{"compound": "Sr6Ru5O18", "space_group": "P21/c", "system": "(001) surface", "method": "DFT (r2SCAN)", "r2SCAN-calculated energy of nondissociative adsorption of H2 [eV]": -0.10}
{"compound": "Ca2TaRu2", "space_group": "I4/mmm", "method": "DFT (r2SCAN)", "calculated energy band gap [eV]": 0.0}
{"compound": "NaPb14GdS16", "space_group": "I4/mmm, #139", "method": "r2SCAN+rVV10", "ΔH_f [eV/atom]": -0.8}
{"compound": "Ta3V2Si3B", "space_group": "P63/mcm, #193", "method": "DFT (LDA)", "ΔH_f [eV/atom]": -0.7}